Simulation summary

ZnPS3 [P-1], sheet, 2 layers by DFT-LDA → computed min. direct gap 2.851 eV
ordered Ba0.25Ca0.75Se (110) [P4/mmm], 15.3 Å film by HSEsol → computed min. direct gap 2.852 eV
Cs2CaCdI6 [P-3m1] by DFT (r2SCAN) → computed min. direct gap 2.786 eV
Sr2ScSbO6, (010) film, about 11 Å thick, with Se for the outermost O by hybrid DFT (HSE06) → computed min. direct gap 1.545 eV
InSnSe3 [P-31m] by HSE06+D3 → computed min. direct gap 1.377 eV
MoSeTe [P6_3mc], sheet, 2 layers by hybrid DFT (HSE06) → computed min. direct gap 1.073 eV, hole effective mass m_h* harmonically averaged over directions 0.726 m0
CdInPSe, (11-20) film, about 8 Å thick (on the ordered crystal's own axes), with As for the outermost P by hybrid DFT (HSE06) → computed min. direct gap 2.072 eV
Si4C3Ge (010) [Pmc2_1], 11.3 Å film by hybrid DFT (HSE06) → computed min. direct gap 1.351 eV
TlSe-type In0.5Ga0.5Se (100), 4.1 Å film by hybrid DFT (HSE06) → computed min. direct gap 0.364 eV
LaO2 (010) [Amm2], 3.7 Å film by hybrid DFT (HSE06) → computed min. direct gap 3.736 eV
CsSnS3, (110) film, about 7 Å thick, with Se for the outermost S by hybrid DFT (HSE06) → computed min. direct gap 2.963 eV
SrGe2As2 [R-3m], sheet, 1 layer by DFT-LDA → computed min. direct gap 0.685 eV